Simulation summary

| Crystal | System | Functional | Remark | Result |
|---|---|---|---|---|
| interstitial N in the subsurface of Si-terminated ZrSi₂(021) | axes c < a < b, the most weakly bound atom of an adsorbed layer of 9.8 N atoms/nm² (6 per cell), with the others left on the surface, most stable site up to 2.58 Å deep | rev-vdW-DF2 | the layer reconstructs the surface, and other reconstructions may be lower; metastable, as a structure with one of the layer's atoms under the surface lies lower | lowest of the three N normal-mode frequencies in a rigid host 376 cm^-1; wavenumber ν̃ of the second highest of three localised nitrogen vibrations in a static lattice 463 cm^-1; highest of three vibrational eigenfrequencies with only the N atom free to move 627 cm^-1 |
| transition state for N diffusion into the stepped Ru(101̄5) surface | 4.9 at./nm² of adsorbed N (5 per simulation cell), path linking the weakest-bound atom's most stable surface and subsurface (to 2.15 Å depth) sites, others as surface spectators | rev-vdW-DF2 | - | N local-mode frequency, lower of two normal to the migration path, host frozen 410 cm^-1; upper transverse-mode frequency of nitrogen in the rigid-lattice approximation 775 cm^-1 |